Computed values

According to r²SCAN with a full core hole, an O atom (neighbours Zn at 1.94 Å (which has 5 O), Zn at 2.06 Å (4 O), In at 2.08 Å (5 O), In at 2.17 Å (5 O)) in InGaZnO4 in the amorphous state (defect-free, quenched sample 1, 1 eV broadening, energy scale calibrated to ZnO's measured peak) (remark: such values missed their lab check; a learned potential made the glass) has a rising-edge energy at 0.25 Mb in the O K-edge absorption spectrum of 531.81 eV, a normalized first moment of the O K-edge XAS spectrum over 528–548 eV of 538.55 eV, an energy position of peak 1 of 3 in the O K-edge X-ray absorption near-edge structure of 534.4 eV, an O K-edge absorption peak energy (2nd of 3 peaks) of 536.0 eV and an O K-edge XAS peak energy E_peak (3rd of 3) of 538.7 eV.